First-principles data

Compound & Symmetry & System & Method & Remark & Surface energy σ [J m⁻²] \\
\hline
ScSnSbO6 & P4_2nm & (210) surface & r²SCAN & may be polar & 1.59 \\